crystal & symmetry & system & theory & remark & result \\
\hline
Si2GeSn & P3m1, No. 156 & (11-20) slab, 4.0 Å film, hydrogen-capped & PBEsol & - & ionization energy 5.42 eV \\
AsSbBr3I3 & - & freestanding sheet & PBE & doubtful & electron affinity 4.19 eV \\
HfMo & Cmmm & (010) surface, 14.7 Å film & rev-vdW-DF2 & - & work function 4.16 eV \\
HfZr2TiO8 & I-4 & Bi substituting for Hf, 1 in 4 & r2SCAN & - & lattice constant a 5.053 Å; lattice constant c 10.51 Å; mean distance from the doped site to its 4 nearest neighbours 2.166 Å; change in volume per atom 1.478 % \\
ScGaN2 & P4/mmm, No. 123 & - & PBEsol & - & volume 10.4 Å³/atom \\
Nb & - & Ta_Nb, 1 in 32 & PBE & - & lattice constant a 3.309 Å; mean distance from the doped site to its 8 nearest neighbours 2.874 Å; change in volume per atom 0.034 % \\
AlIn3N4 & Pm-3m, No. 221 & - & PBEsol+D3 & - & calculated band gap 0.55 eV \\
Ti2CuAl & Cmmm & - & PBEsol & - & bulk modulus 130 GPa \\
Sc2Se2Te & R3m, No. 160 & freestanding sheet, 1 layer & rev-vdW-DF2 & - & mean distance to the nearest neighbour 2.738 Å; height between the outermost atoms 6.458 Å; lattice constant a 3.916 Å \\
2H β-GaSe & - & freestanding sheet, 4 layers & PET-OMat-S+D3(BJ) (machine-learned potential) & - & cleavage energy 0.31 J/m2 \\
Lu2Pt2BiSb & R3m, No. 160 & (11-20) slab, 9.2 Å film & PBEsol & doubtful & work function 3.72 eV \\
ZrPtSi2 & Pmn2_1, No. 31 & - & PBEsol & doubtful: it includes the strain energy of another functional's geometry & formation energy -0.80 eV/atom \\